Simulation summary

| formula | symmetry | case | method | remark | result |
|---|---|---|---|---|---|
| HfZr$_{3}$N$_{4}$ | No. 65 | - | optB88-vdW | - | density of states within about 0.4 eV of the Fermi level 0.326 states/eV per atom |
| NbMo3CN3 | P3m1 | - | DFT (LDA) | - | density of states within about 0.4 eV of the Fermi level 0.371 states/eV per atom |
| NbWAlC | No. 187 | neutral $\mathrm{Nb_{W}}$ defect, 32-atom host supercell | SCAN | - | density of states within about 0.4 eV of the Fermi level 0.410 states/eV per atom |
| Ba$_{2}$CuO$_{2}$Te | No. 123 | - | DFT-PBE | - | density of states within about 0.4 eV of the Fermi level 0.298 states/eV per atom |
| TaZnB4 | Pmmm | - | DFT (LDA) | - | density of states within about 0.4 eV of the Fermi level 0.173 states/eV per atom |
| TlBPAs | No. 160 | $\mathrm{Ge_{As}}$ defect, 14.3% Ge-doped | DFT-PBE | - | density of states within about 0.4 eV of the Fermi level 0.169 states/eV per atom |
| VNbO$_{4}$ | No. 14 | neutral $\mathrm{Va_{O}}$ defect (next to 2 Nb and 1 V), 36-atom host supercell | DFT-r2SCAN | - | density of states within about 0.4 eV of the Fermi level 0.279 states/eV per atom; spin polarisation near the Fermi level 69.27 %; net spin moment of the cell 12.61 μB; largest spin moment on one atom 1.447 μB |
| Sn2S2SeTe | P3m1 | neutral Sn-on-Te antisite, under -0.75% of biaxial strain in the (0001) plane (on the ordered crystal's own axes), 24-atom cell | r2SCAN+rVV10 | - | density of states within about 0.4 eV of the Fermi level 0.298 states/eV per atom |
| Si$_{2}$CGe | No. 160 | neutral $\mathrm{Va_{Ge}}$ defect, 28-atom host supercell | GFN1-xTB (tight binding) | - | density of states within about 0.4 eV of the Fermi level 0.110 states/eV per atom |
| AlFeCo$_{2}$ | No. 123 | $\mathrm{Mo_{Fe}}$ defect, 12.5% Mo-doped | DFT-PBEsol | - | density of states within about 0.4 eV of the Fermi level 0.570 states/eV per atom; spin polarisation near the Fermi level -5.71 %; net spin moment of the cell 36.02 μB; largest spin moment on one atom 2.716 μB |
| In$_{2}$BAlSb$_{4}$ | No. 6 | - | DFT-PBE | - | density of states within about 0.4 eV of the Fermi level 0.136 states/eV per atom |
| Au$_{4}$PbBi | No. 119 | -0.8% biaxial strain in the (001) plane | DFT (LDA) | - | density of states within about 0.4 eV of the Fermi level 0.329 states/eV per atom |
| NbWSe$_{4}$ | No. 187 | vanadium at the tungsten position, on 1 of 4 sublattice sites | GFN1-xTB (tight binding) | doubtful: the cells may differ in a second way, such as a distortion that only some of them made, so their differences needn't come from the stated change | density of states within about 0.4 eV of the Fermi level 0.740 states/eV per atom |
| Ta$_{2}$AsP | No. 44 | - | DFT-r2SCAN | - | density of states within about 0.4 eV of the Fermi level 0.178 states/eV per atom |
| AlAg | P4/mmm | - | revPBE | - | density of states within about 0.4 eV of the Fermi level 0.357 states/eV per atom; Drude plasma energy (mean over directions) 8.274 eV; Drude plasma energy (in the basal plane) 8.277 eV; Drude plasma energy (along c) 8.266 eV; resistivity times mean free path, ρλ (mean over directions) 8.214 10⁻¹⁶ Ω m²; resistivity times mean free path, ρλ (in the basal plane) 8.045 10⁻¹⁶ Ω m² |
| rock-salt ZrC | Fm-3m | neutral C vacancy, 32-atom cell | DFT-PBEsol | - | density of states within about 0.4 eV of the Fermi level 0.226 states/eV per atom |
| TaW$_{2}$Mo$_{2}$N$_{5}$ | No. 187 | neutral $\mathrm{Va_{Mo}}$ defect, 40-atom host supercell | DFT-r2SCAN | - | density of states within about 0.4 eV of the Fermi level 0.417 states/eV per atom |
| 1T-TiSe$_{2}$ | - | -3.6% biaxial strain in the (0001) plane | DFT (LDA) | - | density of states within about 0.4 eV of the Fermi level 0.367 states/eV per atom |
| ZrTiSi$_{4}$ | No. 38 | - | DFT-PBEsol | - | density of states within about 0.4 eV of the Fermi level 0.276 states/eV per atom |
| Zr$_{2}$N | No. 136 | - | DFT-r2SCAN | - | density of states within about 0.4 eV of the Fermi level 0.460 states/eV per atom |
| Pt$_{3}$NiAl$_{6}$ | No. 156 | $\mathrm{Hg_{Al}}$ defect (site 1 of 6), 4.17% Hg-doped | DFT-PBE | - | density of states within about 0.4 eV of the Fermi level 0.224 states/eV per atom |
| ZrTiN$_{2}$ | No. 123 | neutral $\mathrm{Va_{N}}$ defect (next to 2 Ti and 4 Zr), 32-atom host supercell | DFT-PBEsol | - | density of states within about 0.4 eV of the Fermi level 0.423 states/eV per atom |
| Cr3Si-type Mo$_{3}$Al | - | $\mathrm{Ga_{Al}}$ defect, on 1 of 8 sublattice sites | DFT-PBE | - | density of states within about 0.4 eV of the Fermi level 0.456 states/eV per atom |
| Hf$_{2}$Zr$_{2}$SiN$_{3}$ | No. 12 | - | DFT-PBEsol | doubtful: the cells may differ in a second way, such as a distortion that only some of them made, so their differences needn't come from the stated change | density of states within about 0.4 eV of the Fermi level 0.413 states/eV per atom |